At the transition-state theory on optB88-vdW//r2SCAN+rVV10 level, tricarbonyl(cycloheptatriene)molybdenum adsorbed on a full inhibitor layer of butanethiol (bound by BuSH → C4H9S* + ½ H2; 6.1 per nm²) on bare W(110) (1.48 nm² cell, gas at 10 Pa) (remark: not checked against measurements; its electronic state is in doubt; with estimated vibrations) shows a log10 θ_mol,eq (fractional, non-reactive) at 250 °C of -9.4.
According to r2SCAN+rVV10, the reaction MoO2Cl2 → MoO2Cl* + Cl* at a full inhibitor layer of benzaldehyde (bound by benzaldehyde → benzaldehyde*; 2.2 per nm²), less one molecule per cell, on bare (100) face of TiN (1.78 nm² of surface per supercell) (remark: not checked against measurements) has an ETS relative to the separated reactants of -3.69 eV, an Ea from the adsorbed state of 1.05 eV, a ΔETS, inhibited minus uninhibited surface, each at its best site of 0.26 eV and a ΔE_rxn (separated reactants → adsorbed products) of -3.81 eV.
At the transition-state theory on rev-vdW-DF2//r2SCAN+rVV10 level, the reaction Ru(PhEt)* + H2 → Ru(H2)* + PhEt on amorphous WO3 with 4.1 OH per nm² (a model of tungsten's native oxide), carrying the product of Ru(PhEt)(Et-chd) → Ru(PhEt)* + Et-chd (A = 1.46 nm², P = 10 Pa) (remark: not checked against measurements; a lower path may exist; a spin crossing wasn't calculated; its electronic state is in doubt; one patch of a glass that a learned potential made; the adsorbed product is no minimum; the precursor's own reaction is doubtful; the products lie above the transition state; the saddle covers only an earlier part of the step) shows a log10 of the net rate per site in s⁻¹ at 150 °C, for this reaction in the absence of competing ones of -17.4, a log10 of the net rate per site in s⁻¹ at 250 °C, for this reaction in the absence of competing ones of -12.5, a log10 of the net rate per site in s⁻¹ at 350 °C, for this reaction in the absence of competing ones of -9.2 and a log10 of the net rate per site in s⁻¹ at 450 °C, for this reaction in the absence of competing ones of -6.8.
According to transition-state theory on rev-vdW-DF2//r2SCAN+rVV10, the reaction Hf(NMe2)4 → Hf(NMe2)3* + NMe2* (Hf(NMe2)4 = tetrakis(dimethylamido)hafnium) at a full inhibitor layer of 3-hexyne (bound by hexyne + H* → C6H11*; 2.7 per nm²), less one molecule per cell, on amorphous MoO3 slab with a surface OH density of 4.1 per nm², modeling the native oxide on molybdenum (A = 1.46 nm², P = 10 Pa) (remark: not checked against measurements; a surface atom is drawn up, over an unknown barrier; from a constrained structure, not a true saddle; one patch of a glass that a learned potential made; the product can fall back, so it assumes a further step that takes 1 s; with estimated vibrations) has a log10 of the net rate per site in s⁻¹ at 150 °C, for this reaction in the absence of competing ones of 0.0, a log10 of the net rate per site in s⁻¹ at 250 °C, for this reaction in the absence of competing ones of -3.1 and a log10 of the net rate per site in s⁻¹ at 350 °C, for this reaction in the absence of competing ones of -5.2.
According to transition-state theory on optB88-vdW//r2SCAN+rVV10, the reaction InMe3 → InMe2* + Me* (InMe3 = trimethylindium) at a full inhibitor layer of butanethiol (bound by BuSH → C4H9S* + ½ H2; 5.9 per nm²) on bare Mo(110) (1.54 nm² cell, gas at 10 Pa) (remark: not checked against measurements; from a constrained structure, not a true saddle; the inhibitors move aside, over an unknown barrier; the top may be a constrained point on the way into the layer; with estimated vibrations) has an Arrhenius activation energy of the reaction from the adsorbed state at 250 °C of 2.67 eV, a log10(k/s⁻¹) from the adsorbed state at 250 °C of -13.7, a log10(k_−1/s⁻¹) for the reverse step at 250 °C of 7.9 and a log10 of the site-normalized forward reaction rate in s⁻¹ at 250 °C, treating the reaction as irreversible of -21.6.
According to r2SCAN+rVV10, the reaction O-H* + Ru(EtCp)2 → O-Ru(EtCp)* + EtCpH (Ru(EtCp)2 = bis(ethylcyclopentadienyl)ruthenium) on aminated monoclinic HfO2(001) with 3.8 × 10¹⁴ cm⁻² bridging NH2 and 3.8 × 10¹⁴ cm⁻² bridging OH (1.06 nm² of surface per supercell) (remark: this method missed its lab check on barriers; a higher saddle may lie on the way; crowded by its periodic images; the slab has a lower form) has an Ea from the adsorbed state of 2.33 eV and an ETS relative to the separated reactants of 1.34 eV.
According to r2SCAN+rVV10, the reaction F* + Hf(MeCp)2Me(OMe) → Me* + Hf(MeCp)2F(OMe) (Hf(MeCp)2Me(OMe) = methoxo(methyl)bis(methylcyclopentadienyl)hafnium) on a-Al2O3 (F coverage: 7.2 nm⁻²) (2.22 nm² of surface per supercell) (remark: not checked against measurements; one patch of a glass that a learned potential made; the slab has a lower form) has a ΔE_rxn (separated reactants → adsorbed products) of -1.23 eV.
At the rev-vdW-DF2//r2SCAN+rVV10 level, the reaction AlEt3 → C6H14Al* + H* (by C-H scission; AlEt3 = triethylaluminium) at a full inhibitor layer of butanethiol (bound by BuSH → C4H9S* + ½ H2; 6.1 per nm²) on bare copper(111) (1.48 nm² of surface per supercell) (remark: not checked against measurements; a surface atom is drawn up, over an unknown barrier; from a constrained structure, not a true saddle) shows an ETS relative to the separated reactants of 2.61 eV, an Ea from the adsorbed state of 3.07 eV and a ΔETS, inhibited minus uninhibited surface, each at its best site of 2.69 eV.
According to transition-state theory on rev-vdW-DF2//r2SCAN+rVV10, the reaction O-H* + RuCp2 → O-Ru(C5H5)* + CpH (RuCp2 = bis(cyclopentadienyl)ruthenium) on disordered RuO2 layer on Ru(0001), with 3.8 OH per nm² (a model of ruthenium's native oxide) (1.57 nm² cell, gas at 10 Pa) (remark: this method missed its lab check on sticking probabilities; its electronic state is in doubt; one patch of a glass that a learned potential made) has a log10 of the net rate per site in s⁻¹ at 150 °C, for this reaction in the absence of competing ones of -6.7, a log10 of the net rate per site in s⁻¹ at 250 °C, for this reaction in the absence of competing ones of -5.4, a log10 of the net rate per site in s⁻¹ at 350 °C, for this reaction in the absence of competing ones of -4.5 and a log10 of the net rate per site in s⁻¹ at 450 °C, for this reaction in the absence of competing ones of -3.8.
At the transition-state theory on ωB97M-V//r2SCAN+rVV10 level, the reaction Mo(NMe2)3* + H2 → MoH(NMe2)2* + HNMe2 on methylated amorphous SiO2 (a model of SiOCH), with 2.8 Si-CH3 and 1.4 OH per nm², carrying the product of O-H* + Mo(NMe2)4 → O-Mo(NMe2)3* + HNMe2 (A = 1.45 nm², P = 10 Pa) (remark: not checked against measurements; one patch of a glass that a learned potential made; the reference surface isn't in its lowest form; the reference surface relaxed to a lower form; the slab may have a lower form) shows a base-10 logarithm of the reactive sticking coefficient, 250 °C of -13.2.
At the optB88-vdW//r2SCAN+rVV10 level, (dimethylamino)trimethylsilane adsorbed on bare cubic TaN(100), distorted (1.54 nm² cell) (remark: not checked against measurements; a structure isn't fully relaxed; its electronic state is in doubt; the ideal slab's distortion is peculiar to this cell) shows an adsorption energy of the intact molecule, negative when bound of -1.23 eV.
According to RPBE//r2SCAN+rVV10, the reaction RuO4 → RuO2* + O* + O* on bare (100) face of TiC (1.21 nm² of surface per supercell) (remark: not checked against measurements; the path was followed in a higher electronic state) has a ΔE_rxn (separated reactants → adsorbed products) of -3.31 eV.